Computed values

reaction AlH3(N(CH3)3)* → AlH3* + N(CH3)3* on Rh(111) precovered with 1.3 hfac per nm², 1.57 nm² cell, hfac: hexafluoroacetylacetonate / harmonic transition-state theory on rev-vdW-DF2 (remark: this method missed its lab check on clean surfaces' barriers; only an estimate, as no saddle converged; may be too fast, as any rise to the separated fragments isn't counted) / log10 of the reaction probability per collision from the gas (300 °C, if the layer doesn't block it): 0.0
reaction N2H4* → 2 NH2* on Ru(10-15) precovered with 1.2 chd per nm², 1.69 nm² cell, chd: 1,3-cyclohexadiene / harmonic transition-state theory on r2SCAN+rVV10//rev-vdW-DF2 (remark: the same calculation in rev-vdW-DF2 missed its lab check on clean surfaces' barriers; any barrier to entering the layer is left out) / log10 of the reaction probability per collision from the gas (300 °C, if the layer doesn't block it): 0.0
HCOOH* dissociating into COOH* and H* on Mo (110) precovered with 1.1 methylbenzene per square nanometre, supercell area of 1.75 nm² / harmonic transition-state theory on r2SCAN+rVV10//rev-vdW-DF2 (remark: the same calculation in rev-vdW-DF2 missed its lab check on clean surfaces' barriers; the barrier may be too high, as the path starts above the reactants' lowest state; any barrier to entering the layer is left out) / log10 of the reaction probability per collision from the gas (300 °C, if the layer doesn't block it): 0.0
the reaction Ir(EtCp)(cod)* → Ir(cyclo[C(CHCH3)CHCHCHCH])(cod)* + H* on Ir(111) precovered with 3.7 CO per nm², 1.61 nm² cell, cod: 1,5-cyclooctadiene / harmonic transition-state theory on rev-vdW-DF2 (remark: this method missed its lab check on clean surfaces' barriers; any barrier to entering the layer is left out; may be too fast, as any rise to the separated fragments isn't counted) / log10 of the reaction probability per collision from the gas (300 °C, if the layer doesn't block it): 0.0